compound & case & theory & remark & C_Q (e²qQ/h) of ⁶⁷Zn [MHz] \\
\hline
amorphous InGaZnO4 & Zn atom (bonded to 5 O; to 6 O without the defect; 2.43 Å from the defect) at an O vacancy (charge +2; the missing O was bonded to 2 In, 1 Ga and 1 Zn; nearest metals In at 2.3 Å, Zn at 2.4 Å, In at 2.5 Å, Ga at 2.8 Å and Zn at 3.3 Å) & HSE06 on r²SCAN geometries & such values missed their lab check; a learned potential made the glass & 16.6 \\